Computed values

| Compound | Space group | System | Theory | Remark | Result |
|---|---|---|---|---|---|
| amorphous In-Ga mixed oxide with a molar In-to-Ga ratio of 1:2 | - | O atom (neighbours Ga at 2.05 Å (which has 5 O), In at 2.13 Å (4 O), Ga at 2.14 Å (6 O), In at 2.17 Å (6 O)), defect-free, quenched sample 1, 1 eV broadening, energy scale calibrated to ZnO's measured peak | LAK with a full core hole on r2SCAN geometries | not checked against measurements; a learned potential made the glass | peak cross-section of the O K-edge absorption (1st of 2 peaks) 0.88 Mb; peak cross-section of the O K-edge absorption (2nd of 2 peaks) 0.83 Mb |
| Ru2Al3 | I4/mmm | free-standing 2.14 nm thick (001) film, 15 atomic layers, both faces Al-terminated and cut 1.26 Å above the next Ru layer, 300 K, current along [010] | PBEsol on rescaled r2SCAN geometries | not checked against measurements | ballistic conductance per width 13.5 G₀/nm; ballistic conductance per cross-sectional area 0.488 ×10¹⁵ S/m²; ratio to the bulk's ballistic conductance per area 0.991; ratio to the bulk's conductivity (at the same constant relaxation time) 1.04 |